{"formula": "interstitial H in a-InGaZnO₄ cooled at a rate of 270 K ps⁻¹", "xc": "HSE06 hybrid DFT", "remark": "a learned potential made the glass; not checked against measurements; leaves out levels buried in the valence band; some of its traps are shallow in r2SCAN, and may ionise in a larger cell", "standard deviation over sites of the filled Kohn-Sham defect level (charge -1, as a hydroxyl beside two trapped electrons) [eV]": 0.44}